{"compound": "isolated neutral Sc–Sb atom pair", "system": "lowest state found, head-on (180° c.m. scattering), c.m. energies", "method": "scalar-relativistic PBE0", "remark": "not checked against measurements", "distance of closest approach at 1 eV [Å]": 2.010, "distance of closest approach at 3 eV [Å]": 1.907, "distance of closest approach at 10 eV [Å]": 1.702, "distance of closest approach at 30 eV [Å]": 1.439, "distance of closest approach at 100 eV [Å]": 1.134, "distance of closest approach at 300 eV [Å]": 0.855}
{"compound": "isolated neutral Y–Nb atom pair", "system": "lowest state found, head-on (180° c.m. scattering), c.m. energies", "method": "scalar-relativistic CCSD(T)", "remark": "not checked against measurements", "distance of closest approach at 30 eV [Å]": 1.411, "distance of closest approach at 100 eV [Å]": 1.152, "distance of closest approach at 300 eV [Å]": 0.909, "distance of closest approach at 1000 eV [Å]": 0.652, "distance of closest approach at 3000 eV [Å]": 0.4663}